compound; symmetry; system; method; remark; result
In3PAs2; Imm2; -; SevenNet-0 (machine-learned potential); -; "isotropic shear modulus μ (Hill approximation) 19.56 GPa; Young's modulus E in the Hill approximation 51.44 GPa; Voigt-Reuss-Hill Poisson ratio ν_VRH 0.315; Vickers hardness (empirical model) 2.954 GPa; polycrystalline longitudinal sound velocity 3.756 km/s; S-wave velocity of the polycrystalline material 1.953 km/s"
CuBiTe2; R3m; -; DFT-PBEsol; -; "density of states within about 0.2 eV of the Fermi energy 0.386 states/eV per atom; average band velocity magnitude at EF 4.191 10⁵ m/s"
Mn6FeCu; Pm-3; -; DFT-r2SCAN; doubtful; "Voigt-Reuss-Hill Poisson ratio ν_VRH 0.340; polycrystalline longitudinal sound velocity 6.966 km/s; S-wave velocity of the polycrystalline material 3.428 km/s; Debye temperature derived from elastic moduli 523.3 K"
Ru7Co; Im-3m; -; DFT-PBE; doubtful: it includes the strain energy of another functional's geometry; ΔHf 0.63 eV per atom
Lu2CrN2O2; P-6m2; at 3 GPa; DFT-PBEsol; -; mean atomic volume 11.8 A^3/atom
MgLu2O4; I4/mmm; -; MACE-MPA-0+D3(BJ) (machine-learned potential); -; ΔHf -3.34 eV per atom
rhombohedral YOF; R-3m; started as C2/m; rSCAN; doubtful: it includes the strain energy of another functional's geometry; relative total energy (P4/nmm phase taken as zero) -18.21 meV atom⁻¹
Ga3AlN4; P-43m; +3% biaxial strain in the (110) plane; DFT-PBE; -; "strain energy per atom 24.99 meV atom⁻¹; mean in-plane stress (negative in compression) 11.01 GPa"
CoFe; P-6m2; -1% biaxial strain in the (0001) plane; DFT-PBE; -; (0001) out-of-plane strain 0.829 %
ZrNb4CrN6; P3m1; -; PET-OMat-S (machine-learned potential); -; "isotropic shear modulus μ (Hill approximation) 95.07 GPa; Young's modulus E in the Hill approximation 254.3 GPa; C11 373.4 GPa; C12 206.9 GPa; C13 206.4 GPa; C33 360.8 GPa"
Pb4SSe2Te; R3m; -1% biaxial strain in the (0001) plane; DFT-PBE; -; calculated direct gap Eg,dir 0.527 eV
Sc3AlO6; R-3; on the lattice of AlIn3O6; DFT (LDA); -; calculated direct gap Eg,dir 3.985 eV